DFT results

BaAs3 (P2_1/c) (on the lattice of BaP3) was studied in GGA-PBEsol, where its effective mass of electrons equals 0.62 m_e.